Calculated properties

Q: What does r2SCAN+rVV10 give for AsH3 adsorbed on the clean Ta(110) surface (coverage 0.81 per nm², reacted: split into As (on Ta) and 3 × H (on Ta), 3 As-H bonds opened)?
A: The Bader net charge of the original adsorbate is -2.81 e and the change in surface work function due to the adsorbate is 0.00 eV.

Task: estimate the r2SCAN+rVV10 result for MeOH adsorbed on bare tetragonal SrTiO3(001), SrO-ended (coverage 0.83 per nm², reacted: split into CH3O (on Sr) and H (on O), 1 O-H bond opened) (remark: the real surface's reconstruction is left out).
Answer: Bader net charge of the original adsorbate -0.22 e and vacuum-level change caused by the adsorbate 0.50 eV